Computed values

amorphous SiO₂ surface with OH at an areal density of 4.1 nm⁻², C atom (in C12H31MoN4; bonded to N and 3 C; one of 2 alike) of reacted Mo(NtBu)2(NMe2)2 (turned into C12H31MoN4 (with H from the slab, on O)), adsorbed at an areal density of 0.34/nm² by HSE06 ΔSCF on r2SCAN+rVV10 geometries (remark: its lab check passed, but had no case like this; one small patch, and a learned potential made the glass; the surface is metastable, as it has a lower form; other products may be lower) => binding energy Eb of the carbon 1s level with respect to the vacuum level of the surface without adsorbates (calibrated to one measured line) 291.10 eV